First-principles data

Task: estimate the rev-vdW-DF2 result for RhF(ads) → Rh(ads) + F(ads) on N-covered Rh(111) (6.0 N atoms/nm²) (slab cell with a surface area of 1.01 nm²) (remark: the layer has a lower arrangement that the search missed).
Answer: rhodium-fluorine distance in the activated complex (bond being broken) 2.83 Å, TS imaginary mode frequency with a frozen slab (absolute value) 38 cm^-1, net Bader charge of the adsorbate at the transition state 0.00 e and ΔZPE‡ (forward) -0.02 eV